First-principles data

With LDA, we obtain for polar Pca2₁ Hf<sub>0.5</sub>Zr<sub>0.5</sub>O<sub>2</sub> containing La on 6.25% of cation sites together with compensating O-site vacancies on 1.56% of O sites ((111) film at +1% biaxial strain, one quasi-random Hf15Zr15La2O63 cell, single domain, axis 1 the long one and 3 along the polarization as counted from fluorite) (remark: not checked against measurements) a clamped-film piezoelectric coefficient d<sub>33</sub>,f along the film normal of -1.84 pm/V.